Computed values

ZnMnCr4S8 (F-43m)
functional: r2SCAN meta-GGA
other spins edge below the valence band top: 0.36 eV
other spins edge above the conduction band bottom: 0.23 eV

BaV3(BO3)4 (No. 1)
functional: r²SCAN+U
other spins edge below the valence band top: 1.48 eV
other spins edge above the conduction band bottom: 1.21 eV